diamond cubic silicon [Fd-3m, #227], nearest-neighbor V_{Si}–Te_{Si} pair, charge -1, spin 1/2, about Cs symmetry, nucleus: Si with 4 Si at 2.36 to 2.41 Å, 2.41 Å from the atom with the most spin, mean of 2 alike; PBEsol on HSE06 geometries (remark: the isotropic part lacks core polarization); isotropic ²⁹Si hyperfine coupling a: -29.9 MHz; axial ²⁹Si hyperfine coupling b (A∥ = a + 2b): -4.89 MHz
4H-silicon carbide, nearest-neighbor N_{C}–B_{C} pair, 4H polytype, charge +1, spin 1/2, on the hexagonal site of C and the quasi-cubic site of C, about C1 symmetry, nucleus: Si with 2 C at 1.87 Å, 1 N at 1.91 Å and 1 B at 1.92 Å, 1.92 Å from the atom with the most spin; r2SCAN on HSE06 geometries (remark: the isotropic part lacks core polarization); isotropic ²⁹Si hyperfine coupling a: 20.6 MHz; axial ²⁹Si hyperfine coupling b (A∥ = a + 2b): -0.78 MHz
quartz (silica) [P3_221, #154], nearest-neighbor Ge_{Si}–C_{Si} pair, charge +1, spin 1/2, about C1 symmetry, nucleus: Si with 4 O at 1.60 to 1.66 Å, 1.66 Å from the atom with the most spin; DD-PBE0 on HSE06 geometries (remark: the isotropic part lacks core polarization); isotropic ²⁹Si hyperfine coupling a: 40.7 MHz; axial ²⁹Si hyperfine coupling b (A∥ = a + 2b): -0.78 MHz
zinc-blende SiGe [F-43m], vacancy of Ge, an ordered alloy, charge -1, spin 1/2, about Cs symmetry, nucleus: Si with 3 Ge at 2.42 to 2.47 Å, 3.33 Å from the atom with the most spin; PBEsol on HSE06 geometries (remark: a lower, rearranged state exists; the state is in doubt; the ground state is unsure; the isotropic part lacks core polarization); isotropic ²⁹Si hyperfine coupling a: -303 MHz; axial ²⁹Si hyperfine coupling b (A∥ = a + 2b): -13.8 MHz
beta-Si3N4 [P63/m], Zr on Si's site, charge -1, spin 1/2, about Cs symmetry, nucleus: Si with 4 N at 1.73 to 1.74 Å, 4.59 Å from the atom with the most spin; DD-PBE0 on HSE06 geometries (remark: the isotropic part lacks core polarization); isotropic ²⁹Si hyperfine coupling a: -50.0 MHz; axial ²⁹Si hyperfine coupling b (A∥ = a + 2b): -2.83 MHz
disilicon dinitride oxide [Cmc2_1, #36], Al_{Si} center, charge 0, spin 1/2, about C1 symmetry, nucleus: Si with 1 O at 1.61 Å and 3 N at 1.71 to 1.76 Å, 1.76 Å from the atom with the most spin, mean of 2 alike; PBEsol on HSE06 geometries (remark: the isotropic part lacks core polarization); isotropic ²⁹Si hyperfine coupling a: 16.9 MHz; axial ²⁹Si hyperfine coupling b (A∥ = a + 2b): 0.13 MHz